Computed values

- Pb$_2$TiZrO$_6$ (#225): DFT-PBE reciprocal of the direction-averaged inverse hole effective mass 0.490 mₑ, Hill-averaged shear modulus G$_H$ 20.59 GPa, Young's modulus (Voigt–Reuss–Hill average) 59.30 GPa, stiffness matrix element C11 286.2 GPa, stiffness matrix element C12 103.8 GPa [measured: PbZr0.5Ti0.5O3 (alloy): shear modulus = 30 GPa (ceramic, sample possibly porous)]
- CrReS$_6$ (#83): DFT-PBEsol E$_{form}$ -0.23 eV atom⁻¹
- ZrNb2V3N6 (P3m1), +1% uniaxial strain along [0001]: RPBE volume per atom 10.2 Å³ per atom
- GeSi9 (Imm2), +4.5% shear strain between [100] and [001]: HSE06@PBE theoretical E$_g$ (direct) 1.301 eV
- AlB$_3$As$_4$ (#25): rev-vdW-DF2 D$_{calc}$ 3.769 g/cc, mean nearest-neighbour (NN) spacing 2.004 Å, lattice parameter a 3.510 Å, lattice parameter b 7.184 Å, lattice parameter c 12.55 Å, mean first-shell distance at the As site 1.983 Å
- SnF$_4$ (#139), (001) in-plane biaxial strain of -0.8%: SCAN theoretical E$_g$ (direct) 4.253 eV
- ordered Ga$_{0.6}$Al$_{0.4}$As (#44): rSCAN reciprocal of the direction-averaged inverse hole effective mass 0.178 mₑ
- CsNiCl$_3$ (#194), uniaxially strained by +2.4% along [0001]: MACE-MPA-0+D3(BJ) (machine-learned potential) strain energy 2.394 meV atom⁻¹, stress along the uniaxial loading direction (positive for tension) 1.200 GPa
- Ge2SSe, sheet, +4% uniaxial strain along a shortest lattice vector, other dimensions held: DFT (LDA) wavenumber of the lowest-lying optical phonon at the Brillouin zone centre (negative if imaginary) 62.16 cm-1
- Al2PAs (P-4m2), on the lattice of Ga2PAs: RPBE (remark: without LO-TO splitting) highest-frequency Γ mode without LO–TO splitting 384 cm-1
- In3AlN4 (Cm): HSE06@PBE theoretical E$_g$ (direct) 1.374 eV
- Ba$_3$CdTa$_2$O$_9$ (#164), (0001) in-plane biaxial strain of +0.75%: DFT-PBE volume per atom 15.2 Å³ per atom
- Ag$_2$Se (#64): DFT-PBE (remark: doubtful: it relaxed to a cell whose proportions differ from the given one's by over 8%) bulk modulus 57 GPa
- ordered Cd$_{0.5}$Zn$_{0.5}$Te (#156): Stillinger-Weber (force field) stiffness matrix element C44 16.80 GPa
- ordered Ge$_{0.3}$Si$_{0.7}$ (#160), (010) in-plane biaxial strain of +1.6%: DFT-PBE conduction-band effective mass 0.29 mₑ
- PbVCSn (#156): PET-OMat-S (machine-learned potential) (remark: without LO-TO splitting) highest-frequency Γ mode without LO–TO splitting 532 cm-1
- LiMg$_2$Mn$_3$O$_8$ (#160), at 15 GPa: PET-OMat-S (machine-learned potential) volume per atom 9.5 Å³ per atom
- SrCeO$_3$ (#156), -3% equibiaxial strain in (0001), other strain components zero: DFT-r2SCAN (remark: doubtful) conduction-band effective mass 8.73 mₑ
- NbWC (#156): vdW-DF-C09 theoretical E$_g$ 0.00 eV
- RuH$_3$ (#167): MACE-MPA-0 (machine-learned potential) (remark: doubtful: it relaxed to a cell whose proportions differ from the given one's by over 8%) volume per atom 6.6 Å³ per atom
- ZrNbIr2 (Amm2): rSCAN density of states within about 0.2 eV of the Fermi energy 0.583 states/eV per atom, ⟨v$_F$⟩ 4.125 10⁵ m/s
- Tb$_3$Al (#221), uniaxially strained by -2% along [111]: SevenNet-0 (machine-learned potential) strain energy 1.277 meV atom⁻¹, stress along the uniaxial loading direction (positive for tension) -0.772 GPa
- BaS (#194), initialized in the NiAs-type phase: DFT-r2SCAN energy relative to the rock-salt phase 104.0 meV atom⁻¹
- Co$_3$NiTi$_2$ (#38): DFT-PBE density of states within about 0.2 eV of the Fermi energy 1.138 states/eV per atom